B2GP-PLYP-D3(BJ)//ωB97X-D3(BJ) run on gas-phase EI fragmentation SI2 + e⁻ → [SI]⁺ + I + 2e⁻ (remark: not checked against measurements) finished: thermochemical threshold energy at 0 K = 10.48 eV
B2GP-PLYP-D3(BJ)//ωB97X-D3(BJ) run on the gas-phase dissociative electron attachment e⁻ + Me2S2 → CH3SS⁻ + CH3, parent molecule: dimethyl disulfide (remark: not checked against measurements) finished: thermochemical threshold energy at 0 K = 0.74 eV
PBE0-D3(BJ)//ωB97X-D3(BJ) run on gas-phase reaction e + HfF3Cl → HfF3 + Cl⁺ + 2e (remark: not checked against measurements) finished: thermochemical threshold energy at 0 K = 18.21 eV
ωB97M-V//ωB97X-D3(BJ) run on electron-attachment-induced O2CH loss from gas-phase In(O2CH)2 giving In(O2CH)⁻ (remark: not checked against measurements) finished: thermochemical threshold energy at 0 K = 1.94 eV
PBE0-D3(BJ)//ωB97X-D3(BJ) run on dissociative electron attachment to gas-phase HC3N yielding NCCC⁻ + H, parent molecule: cyanoacetylene (remark: not checked against measurements) finished: thermochemical threshold energy at 0 K = 1.40 eV
B2GP-PLYP-D3(BJ)//ωB97X-D3(BJ) run on gas-phase EI fragmentation CrOF4 + e⁻ → [CrF4]⁺ + O + 2e⁻ (remark: not checked against measurements; the double hybrid and the other functionals disagree) finished: thermochemical threshold energy at 0 K = 14.83 eV
PBE0-D3(BJ)//ωB97X-D3(BJ) run on reaction PtI2(g) + e⁻ → PtI⁺(g) + I⁻(g) + e⁻ (remark: not checked against measurements) finished: thermochemical threshold energy at 0 K = 8.45 eV
r²SCAN-D4//ωB97X-D3(BJ) run on gas-phase ion-pair formation e⁻ + SiH2(NHtBu)2 → SiH2(NHtBu)⁻ + NHtBu⁺ (rearranged) + e⁻ (remark: not checked against measurements) finished: thermochemical threshold energy at 0 K = 8.03 eV
r²SCAN-D4//ωB97X-D3(BJ) run on gas-phase dissociative electron attachment e⁻ + AlH(OMe)2 → AlH(OMe)⁻ + OCH3 (remark: not checked against measurements) finished: thermochemical threshold energy at 0 K = 3.63 eV
r²SCAN-D4//ωB97X-D3(BJ) run on gas-phase dissociative electron attachment e⁻ + AlCl3(NHMe2) → AlCl2(NHMe2)⁻ + Cl (remark: not checked against measurements) finished: thermochemical threshold energy at 0 K = 4.18 eV
ωB97M-V//ωB97X-D3(BJ) run on gas-phase ion-pair formation e⁻ + Co(allyl)(CO)2 → Co(allyl)(CO)⁻ + CO⁺ + e⁻ (remark: not checked against measurements; the double hybrid and the other functionals disagree) finished: thermochemical threshold energy at 0 K = 14.56 eV
CCSD(T)//ωB97X-D3(BJ) run on the gas-phase ion-pair formation e⁻ + SiFClI2 → SiFClI⁺ + I⁻ + e⁻ (remark: not checked against measurements) finished: thermochemical threshold energy at 0 K = 7.89 eV
ωB97M-V//ωB97X-D3(BJ) run on reaction CH2FCF2(g) + e⁻ → C2HF3(g) + H⁻(g), parent molecule: 1,1,2-trifluoroethyl radical (remark: not checked against measurements) finished: thermochemical threshold energy at 0 K = 1.04 eV
CCSD(T)//ωB97X-D3(BJ) run on gas-phase dissociative ionization e⁻ + Al(NMe2) → Al + NMe2⁺ + 2 e⁻ (remark: not checked against measurements; a ground state's spin is unsure; the ion is taken intact, though it has a lower isomer) finished: thermochemical threshold energy at 0 K = 12.75 eV
B2GP-PLYP-D3(BJ)//ωB97X-D3(BJ) run on dissociative electron capture by LuF to give Lu + F⁻ in the gas phase (remark: not checked against measurements; includes a large, rough spin-orbit shift; an atom's spin-orbit lowering may be too small) finished: thermochemical threshold energy at 0 K = 4.07 eV
PBE0-D3(BJ)//ωB97X-D3(BJ) run on gas-phase ion-pair formation e⁻ + ZnCpMe → ZnMe⁺ + Cp⁻ + e⁻ (remark: not checked against measurements) finished: thermochemical threshold energy at 0 K = 8.55 eV
PBE0-D3(BJ)//ωB97X-D3(BJ) run on the gas-phase ion-pair formation e⁻ + NO → N⁺ + O⁻ + e⁻ (remark: not checked against measurements) finished: thermochemical threshold energy at 0 K = 19.84 eV
PBE0-D3(BJ)//ωB97X-D3(BJ) run on reaction FeCl(CO)(g) + e⁻ → Fe(CO)⁺(g) + Cl⁻(g) + e⁻ (remark: not checked against measurements) finished: thermochemical threshold energy at 0 K = 8.01 eV
r²SCAN-D4//ωB97X-D3(BJ) run on the gas-phase ion-pair formation e⁻ + Ta(NEt)H3 → Ta(NEt)H2⁺ + H⁻ + e⁻ (remark: not checked against measurements) finished: thermochemical threshold energy at 0 K = 9.72 eV
ωB97M-V//ωB97X-D3(BJ) run on gas-phase dissociative ionization e⁻ + PCl2(NEtMe) → PCl2 + NEtMe⁺ (rearranged) + 2 e⁻ (remark: not checked against measurements) finished: thermochemical threshold energy at 0 K = 8.30 eV
CCSD(T)//ωB97X-D3(BJ) run on ion-pair process e⁻ + Si(SiH3)3 → [Si(SiH3)2]⁻ + [SiH3]⁺ + e⁻ (gas phase) (remark: not checked against measurements) finished: thermochemical threshold energy at 0 K = 8.69 eV
ωB97M-V//ωB97X-D3(BJ) run on dissociative electron attachment to gas-phase CHFCl yielding CFCl⁻ + H (remark: not checked against measurements) finished: thermochemical threshold energy at 0 K = 2.17 eV
PBE0-D3(BJ)//ωB97X-D3(BJ) run on gas-phase ion-pair formation e⁻ + WO2(NEtMe)2 → WO2(NEtMe)⁻ + NEtMe⁺ (rearranged) + e⁻ (remark: not checked against measurements) finished: thermochemical threshold energy at 0 K = 7.43 eV
PBE0-D3(BJ)//ωB97X-D3(BJ) run on gas-phase ion-pair formation e⁻ + Ru(CO)4(CNMe) → Ru(CO)3(CNMe)⁻ + CO⁺ + e⁻, CNMe: methyl isocyanide (remark: not checked against measurements) finished: thermochemical threshold energy at 0 K = 14.10 eV